{"formula": "CH3O adsorbed on Ru(0001) precovered with 2.5 acac per nm²", "case": "1.59 nm² cell, acac: acetylacetonate", "xc": "rev-vdW-DF2", "minimum bond length from adsorbed-species oxygen to surface ruthenium [Å]": 2.16, "internal C-H bond length of the adsorbate [Å]": 1.10, "internal C-O bond length of the adsorbate [Å]": 1.42}